First-principles data

Compound, Symmetry, System, Theory, Remark, Formation enthalpy [eV]
AlCu, R-3m, "neutral vacancy on the Al sublattice, 32-atom simulation cell, Al-rich chemical potentials", DFT (PBE), -, 1.17
khatyrkite (Al2Cu), -, "neutral vacancy on the Cu sublattice, 24-atom simulation cell, Al-rich chemical potentials", DFT-LDA, doubtful: it includes the strain energy of another functional's geometry, 0.66
Zr3Mo3Bi2, R32, "neutral C interstitial defect, relative to the pure elements, supercell of 32 atoms", PET-OMat-S (machine-learned potential), -, 0.32
ordered Sn0.5Ge2Si0.5N4, Pm, "neutral H interstitial defect, relative to the pure elements, supercell of 28 atoms", PET-OMAD-S (machine-learned potential), -, -0.10
ordered MgZr0.5Ti0.5S3, R3, "neutral Mg on the Zr site, relative to the pure elements, supercell of 40 atoms", DFT (r2SCAN), -, 4.34
SrGe2, P-3m1, "neutral N interstitial defect, 27-atom simulation cell, Sr-rich chemical potentials", PET-OMat-S (machine-learned potential), -, 0.43
Sc3C2F, P-3m1, "neutral vacancy on the Sc sublattice (6-fold site), relative to the pure elements, supercell of 24 atoms", DFT-LDA, doubtful: it includes the strain energy of another functional's geometry, 9.24
Li2TaPO6, R3, "neutral vacancy on the O sublattice (next to 1 P), relative to the pure elements, supercell of 40 atoms", DFT (PBEsol), -, 5.38
ordered Ga1.5Al0.5O3, R3, "neutral Ga on the Al site, relative to the pure elements, supercell of 40 atoms", MACE-MPA-0 (machine-learned potential), -, 3.02
δ-MoN, P63mc, "neutral Mo vacancy (site 2 of 2), 32-atom cell, N-rich", DFT (PBEsol), -, 0.22
cristobalite-type BAsO4, -, "neutral vacancy on the As sublattice, relative to the pure elements, supercell of 30 atoms", DFT (PBE), doubtful: it includes the strain energy of another functional's geometry, 8.17
niningerite (MgS), -, "neutral vacancy on the Mg sublattice, 54-atom simulation cell, Mg-rich chemical potentials", PET-OMat-S (machine-learned potential), -, 3.84
In3PAs2, P3m1, "neutral P vacancy, 24-atom cell, from the pure elements", DFT (PBE), doubtful: it includes the strain energy of another functional's geometry, 1.87
ScLiSn, F-43m, "neutral vacancy on the Sc sublattice, relative to the pure elements, supercell of 24 atoms", DFT (PBE), -, 0.65
ordered CuGaS0.5Se1.5, C2, "neutral vacancy on the S sublattice, relative to the pure elements, supercell of 32 atoms", PET-OMAD-S (machine-learned potential), -, 2.69
FePd, P63/mmc, "neutral vacancy on the Pd sublattice, 36-atom simulation cell, Fe-rich chemical potentials", DFT (r2SCAN), doubtful: it includes the strain energy of another functional's geometry, 1.35
TaP2, I4/mmm, "neutral B interstitial defect, 27-atom simulation cell, P-rich chemical potentials", DFT (PBEsol), doubtful: it includes the strain energy of another functional's geometry, 2.60
ordered AlAs0.75Sb0.25, Cm, "neutral H interstitial defect, (10-10) biaxial strain ε = +1.2% (indexed on the ordered crystal's axes), 32 atoms per cell, elemental reference states", DFT (PBEsol), doubtful, 1.33
Ni2Si, Pnma, "neutral Ni on the Si site, 24-atom simulation cell, Ni-rich chemical potentials", PET-OMat-S (machine-learned potential), -, 0.12
alpha-TeO2, P41212, "neutral vacancy on the Te sublattice, 24-atom simulation cell, O-rich chemical potentials", SevenNet-0+D3(BJ) (machine-learned potential), -, 1.44
Pt3Ag, Cmmm, "neutral vacancy on the Pt sublattice (site 1 of 2), 32-atom supercell at +0.5% equibiaxial strain parallel to (110), Pt-rich growth conditions", r2SCAN+SOC, doubtful: it includes the strain energy of another functional's geometry, 0.84
TaWS4, P-3m1, "neutral S-on-W antisite, 36-atom cell, from the pure elements", PBE+D3(BJ), -, 5.84
TaWMoN3, P3m1, "neutral W vacancy, 24-atom cell, from the pure elements", DFT (PBEsol), -, -0.78
CoNi2TeO6, R3, "neutral Ni-on-Te antisite, 40-atom cell, from the pure elements", DFT (PBE), doubtful, -0.05
Hf4AuAgAl6, C2/m, "neutral Au on the Hf site (next to 2 Ag, 9 Al, 1 Au and 4 Hf), relative to the pure elements, supercell of 36 atoms", DFT (PBEsol), -, 0.80
MgInAlO4, Imma, "neutral vacancy on the In sublattice, relative to the pure elements, supercell of 28 atoms", MACE-MPA-0+D3(BJ) (machine-learned potential), -, 8.05
Ir3Al, Pm-3m, "neutral Al on the Ir site, 32-atom simulation cell, Ir-rich chemical potentials", TPSS, doubtful: it includes the strain energy of another functional's geometry, 0.37
TiNbRu4Al2, R-3m, "neutral C interstitial defect, relative to the pure elements, supercell of 32 atoms", PET-OMat-S (machine-learned potential), -, 1.41
ordered In0.5Al1.5O3, R3, "neutral vacancy on the In sublattice, relative to the pure elements, supercell of 40 atoms", RPBE, doubtful: it includes the strain energy of another functional's geometry, 6.57
ordered Ga0.5Al0.5As, P3m1, "neutral Al on the As site (next to 3 Al and 1 Ga), biaxially strained by -0.8% in the (0001) plane, supercell of 36 atoms, pure-element chemical potentials", PBE+D3, doubtful: it includes the strain energy of another functional's geometry, 3.31
ordered In0.5Ga0.5AlO3, Cm, "neutral vacancy on the O sublattice (next to 2 Al, 1 Ga and 1 In), relative to the pure elements, supercell of 30 atoms", DFT (PBE), -, 4.20
half-Heusler LaPtBi, -, "neutral H interstitial defect, relative to the pure elements, supercell of 24 atoms", r2SCAN+D3(BJ), doubtful: it includes the strain energy of another functional's geometry, 0.70